Simulation summary

| Crystal | Space group | System | Theory | Remark | Result |
|---|---|---|---|---|---|
| Ta2N | P-31m | solute Al atoms, rich limits from the elemental reference phases or the onset of spontaneous vacancy formation, neglecting secondary compound phases | RPBE on r2SCAN geometries | not checked against measurements | equilibrium interstitial diffusion activation energy Q in the Ta-rich limit, measured from its lowest-energy site 6.34 eV; equilibrium interstitial diffusion activation energy Q in the N-rich limit, measured from its lowest-energy site 7.52 eV |
| MoN | Pnma | solute Co atoms, rich limits from the elemental reference phases or the onset of spontaneous vacancy formation, neglecting secondary compound phases | RPBE on r2SCAN geometries | not checked against measurements; the perfect host can distort, which makes this less sure; this route is in doubt | equilibrium interstitial diffusion activation energy Q in the Mo-rich limit, measured from its lowest-energy site 5.19 eV; equilibrium interstitial diffusion activation energy Q in the N-rich limit, measured from its lowest-energy site 5.63 eV |
| ZrN | Fm-3m | dissolved Cu, rich limits set by the pure elements or spontaneous vacancies, ignoring other compounds | optB86b-vdW on r2SCAN geometries | not checked against measurements | equilibrium interstitial diffusion activation energy Q in the Zr-rich limit, measured from its lowest-energy site 5.73 eV; equilibrium interstitial diffusion activation energy Q in the N-rich limit, measured from its lowest-energy site 6.95 eV |
| Ti2N | P42/mnm | solute Li atoms, rich limits from the elemental reference phases or the onset of spontaneous vacancy formation, neglecting secondary compound phases | DFT-r2SCAN | not checked against measurements; this route is in doubt | equilibrium interstitial diffusion activation energy Q in the Ti-rich limit, measured from its lowest-energy site 1.60 eV; equilibrium interstitial diffusion activation energy Q in the N-rich limit, measured from its lowest-energy site 3.80 eV |
| Nb4N3 | I4/mmm | solute Co atoms, rich limits from the elemental reference phases or the onset of spontaneous vacancy formation, neglecting secondary compound phases | PBEsol on r2SCAN geometries | not checked against measurements | equilibrium interstitial diffusion activation energy Q in the Nb-rich limit, measured from its lowest-energy site 3.88 eV; equilibrium interstitial diffusion activation energy Q in the N-rich limit, measured from its lowest-energy site 5.36 eV |
| NbN | P-6m2 | solute Co atoms, rich limits from the elemental reference phases or the onset of spontaneous vacancy formation, neglecting secondary compound phases | PBEsol on r2SCAN geometries | not checked against measurements | equilibrium interstitial diffusion activation energy Q in the Nb-rich limit, measured from its lowest-energy site 5.94 eV; equilibrium interstitial diffusion activation energy Q in the N-rich limit, measured from its lowest-energy site 8.60 eV |
| NiSi | Pnma | dissolved Sn, rich limits set by the pure elements or spontaneous vacancies, ignoring other compounds | optB86b-vdW on r2SCAN geometries | not checked against measurements | equilibrium interstitial diffusion activation energy Q in the Ni-rich limit, measured from its lowest-energy site 5.59 eV; equilibrium interstitial diffusion activation energy Q in the Si-rich limit, measured from its lowest-energy site 4.61 eV |
| TaSi2 | P6222 | dissolved Ag, rich limits set by the pure elements or spontaneous vacancies, ignoring other compounds | PBEsol on r2SCAN geometries | not checked against measurements | equilibrium interstitial diffusion activation energy Q in the Ta-rich limit, measured from its lowest-energy site 5.13 eV; equilibrium interstitial diffusion activation energy Q in the Si-rich limit, measured from its lowest-energy site 4.28 eV |